formula; case; method; remark; C_Q(⁶⁷Zn) [MHz]
low-density a-InGaZnO4 model with ρ = 5.24 g·cm⁻³; Zn atom (bonded to 4 O at 1.93 to 2.09 Å), defect-free, melt-quenched sample 5; LAK on r2SCAN geometries; "such values missed their lab check; a learned potential made the glass"; -23.3